LAK on r2SCAN geometries predicts that a Ga atom (neighbours O at 1.79, 1.83 and 1.89 Å; H at 1.66 Å; nearest metal Zn at 3.05 Å; 1.66 Å from the defect) at an O vacancy holding one H (charge 0; as H on metal; the missing O was bonded to 3 Ga; nearest metals Ga at 1.7 Å, Ga at 2.0 Å, Ga at 2.0 Å, Zn at 3.5 Å and Ga at 3.5 Å) in amorphous GaZnO_x (Ga/Zn = 2/1) (remark: not checked against measurements; a learned potential made the glass; the isotropic part lacks core polarization; this form is never the stable one in HSE06) has a Ga-69 isotropic HFCC of 517 MHz, a smallest-magnitude ⁶⁹Ga A-tensor principal value of 480 MHz, a gallium-69 principal hyperfine parameter A of intermediate magnitude of 485 MHz and a gallium-69 principal hyperfine parameter A of largest magnitude of 585 MHz.